Simulation summary

At the r2SCAN+rVV10 with HSE06 band edges level, cubic magnesium germanide (110) with a marcasite-type copper diselenide (010) overlayer (remark: this method failed a lab check: a barrier's change between two metals on one substrate) shows a Schottky barrier Φ$_n$ of 0.51 eV and a Schottky barrier Φ$_p$ of -0.09 eV.